- orthorhombic Au₂IrTi₂ (Cmmm): r²SCAN average volume of titanium atoms by Bader partitioning 9.7 Å3, average volume of iridium atoms by Bader partitioning 21.1 Å3, average volume of gold atoms by Bader partitioning 21.2 Å3